[rev-vdW-DF2] solid Y(C14H26NO2)3 (C14H26NO2 has SMILES COCCN=C(C=C([O-])C(C)(C)C)C(C)(C)C), molecular crystal, P21/c symmetry, primitive-cell Z = 4, hypothetical structure with the Er analogue as template: average yttrium–oxygen bond length = 2.317 Å, average yttrium–nitrogen bond length = 2.444 Å, shortest H···H contact between neighboring molecules = 2.08 Å, shortest intermolecular O···H distance = 2.46 Å, shortest C···C contact between neighboring molecules = 3.32 Å